r²SCAN+U predicts that rhombohedral BiMgCo3O8 (R-3m, #166) has an average phonon frequency of the Bi atoms of 138 cm-1, an average phonon frequency of the Mg atoms of 326 cm-1, an average phonon frequency of the Co atoms of 360 cm-1 and an average phonon frequency of the O atoms of 498 cm-1.

r²SCAN+rVV10 gives monoclinic manganese phosphorus trisulfide (C2/m, #12) (absolute temperature 300 K) a κ-weighted median phonon group velocity for transport along the least conductive direction of 2.1 km/s and a median lifetime of the phonons responsible for heat conduction along the hardest heat-flow direction of 57 ps.

r2SCAN predicts that monoclinic Rb2Bi2(SeO3)3F2 (Cm, #8) (remark: signs depend on the cell's orientation) has an e31 component of the piezoelectric stress tensor of 0.30 C/m2, an e32 component of the piezoelectric stress tensor of 0.45 C/m2, an e33 component of the piezoelectric stress tensor of 0.12 C/m2 and an e35 component of the piezoelectric stress tensor of -0.22 C/m2.

r²SCAN+rVV10 gives orthorhombic TaO2I (Cmcm, #63) (absolute temperature 600 K) a frequency ω at which the normalized cumulative κ_L of 100 nm grains reaches 50% of 81 cm-1 and a frequency ω at which the normalized cumulative κ_L of 100 nm grains reaches 90% of 377 cm-1.

r2SCAN predicts that NaScP2S6 (Fdd2) (at 600 K) has a 50% quantile of the κ_L-weighted phonon frequency distribution of 35 cm-1 and a 90% quantile of the κ_L-weighted phonon frequency distribution of 98 cm-1.

r²SCAN with spin–orbit coupling predicts that electrons in ScInSe2 (R-3m) (remark: The undoped crystal's own electrons and holes change the coefficient by 10 μV/K or more up to 10¹⁸ per cm³ at 300 K, up to 10²⁰ at 600 K and up to 10²⁰ at 900 K, and the second set's often at heavier doping and lower temperature too. Those values, of which some even have their sign reversed, hang on the gap, and on giving electrons and holes the same relaxation time. r2SCAN usually makes a gap too narrow. HSE06 gives these bands a gap of 0.44 eV) has a Seebeck coefficient at 600 K and a carrier concentration of 1e+18 cm⁻³ of 104 uV/K, a Seebeck coefficient at 600 K and a carrier concentration of 1e+19 cm⁻³ of -97 uV/K, a Seebeck coefficient at 600 K and a carrier concentration of 1e+20 cm⁻³ of -325 uV/K and a Seebeck coefficient at 600 K and a carrier concentration of 1e+21 cm⁻³ of -163 uV/K.

r²SCAN+U predicts that rhombohedral TiNb3O6 (R-3, #148) has a temperature derivative of thermal pressure in the a direction at 300 K of 2.3 MPa/K, a b-axis thermal pressure coefficient at 300 K of 2.3 MPa/K and a thermal pressure coefficient along the c axis at 300 K of 2.3 MPa/K.

r2SCAN gives tetragonal ordered Mg0.5Cd0.5S (I-42d, #122) an average phonon frequency of the Mg atoms of 260 cm-1, an average phonon frequency of the Cd atoms of 99 cm-1 and an average phonon frequency of the S atoms of 244 cm-1.

r²SCAN with spin–orbit coupling predicts that hole transport in monoclinic YMoN3 (P21/m, #11) has a Seebeck coefficient at 300 K and a carrier concentration of 1e+18 cm⁻³ of 611 uV/K, a Seebeck coefficient at 300 K and a carrier concentration of 1e+19 cm⁻³ of 414 uV/K, a Seebeck coefficient at 300 K and a carrier concentration of 1e+20 cm⁻³ of 228 uV/K and a Seebeck coefficient at 300 K and a carrier concentration of 1e+21 cm⁻³ of 94 uV/K.

r²SCAN with spin–orbit coupling predicts that Zn5Te4Se (P3m1) (remark: The undoped crystal's own electrons and holes change the coefficient by 10 μV/K or more up to 10¹⁸ per cm³ at 900 K, and the second set's often at heavier doping and lower temperature too. Those values hang on the gap, and on giving electrons and holes the same relaxation time. r2SCAN usually makes a gap too narrow. HSE06 gives these bands a gap of 1.22 eV) has an intrinsic conductivity per unit relaxation time (σ/τ) at T = 600 K of 0.00091 ×10¹⁸ per Ω m s and an intrinsic conductivity per unit relaxation time (σ/τ) at T = 900 K of 0.020 ×10¹⁸ per Ω m s.

r2SCAN predicts that ScAlGe (Cmcm) has an electrical resistivity along the a axis at 300 K of 16 μΩ-cm, an electrical resistivity along the b axis at 300 K of 30 μΩ-cm and a resistivity ρ_c at T = 300 K of 20 μΩ-cm.

HSE06 with spin–orbit coupling predicts that negative charge carriers (e⁻) in rhombohedral MgSc2HfO6 (R3, #146) has a Seebeck coefficient at 300 K and a carrier concentration of 1e+18 cm⁻³ of -780 uV/K, a Seebeck coefficient at 300 K and a carrier concentration of 1e+19 cm⁻³ of -582 uV/K, a Seebeck coefficient at 300 K and a carrier concentration of 1e+20 cm⁻³ of -385 uV/K and a Seebeck coefficient at 300 K and a carrier concentration of 1e+21 cm⁻³ of -199 uV/K.

r²SCAN+U and HSE06 predicts that calcite-type iron borate has a strongest infrared line wavenumber of 1210 cm-1, a maximum IR mode intensity of 3126 km/mol, a ΣI_IR of 5613 km/mol and a highest polar LO phonon frequency of 1377 cm-1.

r²SCAN+U gives trigonal SrMgCoF6 (P-31c, #163) (absolute temperature 300 K) a Λ_median of heat-carrying phonons of 21 nm, a median v_g (heat carriers) of 2.7 km/s and a κ-weighted median phonon relaxation time of 6.9 ps.

r²SCAN with spin–orbit coupling predicts that AgAlSe2 (P-4m2) has an intrinsic carrier density at 900 K of 1.7e+16 cm⁻³.

r2SCAN predicts that Ca2NiN2 (I4/mmm) (at 300 K) has a 50% quantile of the κ_L-weighted phonon frequency distribution of 111 cm-1 and a 90% quantile of the κ_L-weighted phonon frequency distribution of 218 cm-1.